Simulation summary

With r2SCAN meta-GGA, we obtain for Ir on Nb's site in Nb2N (P-31m) a QTAIM atomic charge q(Ir) of -0.75 e, a μ(Ir) of 0 μ_B, a V_rel of -1.0 Å³ and a minimum Ir-N distance of 2.07 Å. With DD-RSH-CAM, we obtain for Pd on Al's site in GaAl7N8 (Cm) (an ordered alloy, on the 2a site with 4 N neighbours at a mean 1.90 Å) (remark: less sure for a partly filled d or f shell) a charge-state transition level (2+/+) referenced to the VBM of 0.45 eV, a charge-state transition level (2+/+) under the CBM of 5.54 eV, a charge-state transition level (+/0) referenced to the VBM of 1.30 eV, a charge-state transition level (+/0) under the CBM of 4.68 eV, a charge-state transition level (0/-) referenced to the VBM of 2.86 eV and a charge-state transition level (0/-) under the CBM of 3.13 eV. Calculations on the reaction Ru(cymene)(chd)* → Ru(chd)* + cymene* on Ru(10-15) precovered with 11.8 H per nm² (1.69 nm² cell, chd: 1,3-cyclohexadiene, cymene: p-cymene) with RPBE//rev-vdW-DF2 (remark: an adsorbate's ring lies on the surface, and has nearly left its metal; an adsorbed state may be short-lived; it may split as it lands; the barrier may be far too high, as the path may not begin at the reactant's lowest pose; the barrier may be far too high, as the top wasn't joined to the reactant; no saddle, as the path falls straight to the products; the reactant is unbound in this method, so this means little) yield a maximum energy along the proposed reaction path, relative to the adsorbed reactant of 0.13 eV. Calculations on the reaction Rh(hfac)(CO)2(g) + 10/3 O3(g) + 5/2 H2(g) → Rh(s) + 7 CO2(g) + 6 HF(g) (hfac: hexafluoroacetylacetonate) with ωB97M(2) with measured sublimation enthalpies (remark: the same calculation in ωB97M-V missed its lab check) yield a ΔHr at 298 K of -31.68 eV.